First-principles data

We ran DFT (LDA) on Rb2MnBr2Cl2 (space group Cmm2) (2 + 2 superlattice) (remark: not the ground state) and found that its largest spin moment on one atom is 4.275 μB, its magnetocrystalline anisotropy (positive for an easy axis) is -0.013 meV/atom, its magnetocrystalline anisotropy per volume (positive for an easy axis) is -0.070 MJ/m³ and its orbital moment of the most magnetic element is 0.009 μB.
When MnPtSe$_4$ (space group C2/m) is calculated with r²SCAN+rVV10, the largest spin moment on one atom is 3.476 μB.